Simulation summary

Formula, Theory, C-H distance in the transition state (breaking bond) [Å], H-O distance in the transition state (forming bond) [Å], Magnitude of the transition state's imaginary frequency (rigid slab) [cm-1], Net Bader charge on the adsorbate in the transition state [e], Zero-point correction to the forward barrier [eV]
the reaction cyclo[C(C(CH2)(CH3))CHCHC(CH3)CHCH]* + O* → cyclo[C(C(CH)(CH3))CHCHC(CH3)CHCH]* + OH* on Ru(10-11), rev-vdW-DF2, 1.40, 1.37, 1510, -1.32, -0.16